First-principles data

## KCa2InCl6 (R3)
r²SCAN results
remark: without LO-TO splitting
top optical phonon: 257 cm-1

## LaRhNiZn (R3m)
GGA-PBEsol results
remark: without LO-TO splitting
top optical phonon: 245 cm-1